DFT results

C15 TaCo2 [Fd-3m, No. 227] by TASK → near-Fermi-level density of states (DOS, window half-width ≈ 0.2 eV) 1.183 states/eV per atom, spin polarisation in the vicinity of the Fermi level -23.50 %, largest local magnetic moment (spin contribution) 1.728 μB
orthorhombic Ru2Rh3Ag3 [Pmm2, No. 25] by DFT-PBEsol → near-Fermi-level density of states (DOS, window half-width ≈ 0.2 eV) 1.498 states/eV per atom, spin polarisation in the vicinity of the Fermi level -1.46 %, largest local magnetic moment (spin contribution) 0.257 μB
Heusler Ni2CuSn, +4.5% shear strain between [110] and [001] by r2SCAN+rVV10 → near-Fermi-level density of states (DOS, window half-width ≈ 0.2 eV) 0.513 states/eV per atom, Fermi velocity averaged over the Fermi surface 6.457 10⁵ m/s, total energy per atom referenced to zero strain 8.284 meV atom⁻¹, shear stress σs 4.649 GPa
tetragonal Fe3Ir [P4/mmm, No. 123], +2.4% biaxial strain in the (001) plane by TM → near-Fermi-level density of states (DOS, window half-width ≈ 0.2 eV) 0.601 states/eV per atom, Fermi velocity averaged over the Fermi surface 3.560 10⁵ m/s, spin polarisation in the vicinity of the Fermi level -12.39 %, largest local magnetic moment (spin contribution) 2.777 μB, total energy per atom referenced to zero strain 12.11 meV atom⁻¹, average in-plane stress (σxx + σyy)/2 (tensile > 0) 6.907 GPa
monoclinic ZrTi3Si3Ge [Pm, No. 6], +1.8% shear strain between [100] and [010] by hybrid DFT (HSE06) → near-Fermi-level density of states (DOS, window half-width ≈ 0.2 eV) 0.246 states/eV per atom
SrAu2B2 [Fddd] by vdW-DF3-opt2 → near-Fermi-level density of states (DOS, window half-width ≈ 0.2 eV) 0.384 states/eV per atom
orthorhombic Y2Fe2In [Cmmm, No. 65], -0.8% biaxial strain in the (010) plane by DFT-PBEsol → near-Fermi-level density of states (DOS, window half-width ≈ 0.2 eV) 0.965 states/eV per atom, total energy per atom referenced to zero strain 1.282 meV atom⁻¹, average in-plane stress (σxx + σyy)/2 (tensile > 0) -1.232 GPa
HfAg4Zn [F-43m] by WC → near-Fermi-level density of states (DOS, window half-width ≈ 0.2 eV) 0.293 states/eV per atom
TiPt2S2Se4 [P3m1] by vdW-DF → near-Fermi-level density of states (DOS, window half-width ≈ 0.2 eV) 0.213 states/eV per atom
CsCl-type lead telluride by hybrid DFT (HSE06) → near-Fermi-level density of states (DOS, window half-width ≈ 0.2 eV) 0.411 states/eV per atom, Fermi velocity averaged over the Fermi surface 6.869 10⁵ m/s
tetragonal Ti2NbSb [P4/mmm, No. 123], on the lattice of Hf2NbSb by DFT (r2SCAN) → near-Fermi-level density of states (DOS, window half-width ≈ 0.2 eV) 0.895 states/eV per atom, Fermi velocity averaged over the Fermi surface 2.883 10⁵ m/s
simple cubic barium bismuthate, at 4 GPa by mBEEF → near-Fermi-level density of states (DOS, window half-width ≈ 0.2 eV) 0.150 states/eV per atom
NaCu2LaAs2 [P-3m1] by DFT-PBEsol → near-Fermi-level density of states (DOS, window half-width ≈ 0.2 eV) 0.115 states/eV per atom
hexagonal Nb3Zr3VBi2 [P-62m, No. 189] by SOGGA → near-Fermi-level density of states (DOS, window half-width ≈ 0.2 eV) 1.051 states/eV per atom
tetragonal BaLaRu2O6 [P4/mmm, No. 123], on the lattice of BaLaFe2O6 by DFT-PBEsol → near-Fermi-level density of states (DOS, window half-width ≈ 0.2 eV) 0.767 states/eV per atom
tetragonal Zr3Co2Cu [P4/mmm, No. 123], +0.5% biaxial strain in the (001) plane by DFT-PBEsol → near-Fermi-level density of states (DOS, window half-width ≈ 0.2 eV) 0.929 states/eV per atom, total energy per atom referenced to zero strain 0.194 meV atom⁻¹, average in-plane stress (σxx + σyy)/2 (tensile > 0) 0.943 GPa